Simulation summary

According to r2SCAN, tetragonal Os3EuSi3 (I4/mmm, #139) has a max. atomic moment of 6.62 μ_B, a net magnetization of 0.68 T, a modulus of the electron spin polarization P(EF) of 36 % and an energy change from FM to the most stable non-FM ordering of 19 meV per magnetic atom.
At the r2SCAN level, CsCuF3 (I4/mcm) shows a ferromagnetic stabilization energy at fixed geometry of -77.4 meV per magnetic atom, a Δ(E_↑↓ − E_↑↑) per 1% increase in cell volume of -0.69 meV per magnetic atom, a relative volume difference between parallel and antiparallel spin alignments (parallel minus antiparallel) of -0.43 % and a FM/AFM ratio of local magnetic moment magnitudes of 1.07.
At the r2SCAN level, B33 HfNi (Cmcm) shows a mass density of 12.32 g/cc, a decomposition energy (negative if stable) of -76 meV/atom, a cohesion energy of 6.01 eV/atom and a total density of states (TDOS) at EF of 0.56 per eV per atom.
According to r2SCAN, Ce3Pd3Bi4 (I-43d) (remark: the magnetic order is undecided) has a net magnetic moment μ of 0.0 μ_B/atom.